Sc3HfBe8 (Fmmm) by GGA-PBEsol → density of states within about 0.4 eV of the Fermi level 0.650 states/eV per atom
Pb2SnZnTe4 (P4/mmm) by r²SCAN → density of states within about 0.2 eV of the Fermi level 0.146 states/eV per atom
LiGe2P3 (Cm) by PET-OMat-S (machine-learned potential) → shear modulus (Hill average) 23.51 GPa, Young's modulus (Hill average) 60.70 GPa, highest zone-centre vibration of the computed cell 499.3 cm⁻¹, energy relative to the Imm2 order 57.82 meV/atom, Poisson's ratio (Hill average) 0.291, longitudinal speed of sound in a polycrystal 4.931 km/s
NpI3 (P63/m) by r²SCAN (remark: not the ground state) → volume 39 Å³ per atom
GaAlNb6 (Pm-3), on the lattice of Nb6AlSn by SCAN → calculated band gap 0.0 eV
B2Br3I3 (P-6), at 3 GPa by SCAN+rVV10 → volume 29 Å³ per atom
MnNi8Cu2 (C2/m) by r²SCAN → mean distance from the Ni site to its 12 nearest neighbours 2.488 Å
CdAgCuGeSe2Te2 (P1), -1% uniaxial strain along [010] by r²SCAN → longest distance from Ag to its first shell of neighbours 2.768 Å, mean transverse strain 0.420 %